PBEsol gives the band of the wag of CH2 bonded to two C (one mode per cell) at the reacting site after the step O-H* + O-Si(nPr)Cl2* → (O)2Si(nPr)Cl* + HCl (earlier: Si(nPr)Cl3 binds at O-H and loses Cl as HCl) on amorphous SiO$_{2}$ surface model (OH coverage = 4.1 nm⁻²) (A$_{cell}$ = 1.5 nm²) (remark: not checked against measurements; one small patch, and a learned potential made the glass; the product may have lower forms; rough, from few k-points) an infrared intensity (per cell, summed over both in-plane directions) of 9.4 km/mol.
rev-vdW-DF2 predicts that the band of the Ga-O stretch of O bonded to Ga and Si (mixed with the Si-O stretch of O bonded to Ga and Si; 2 modes per cell) at the reacting site after the step O-H* + O-SiH3* → (O)2SiH2* + H2 (earlier: SiH3(NiPr2) binds at O-H and loses NiPr2 as HNiPr2) on amorphous InGaZnO$_{4}$ surface model (OH coverage = 6.9 nm⁻²) (A$_{cell}$ = 1.2 nm²) (remark: not checked against measurements; one small patch, and a learned potential made the glass; the product may have lower forms) has an infrared intensity (per cell, field normal to the surface) of 16 km/mol.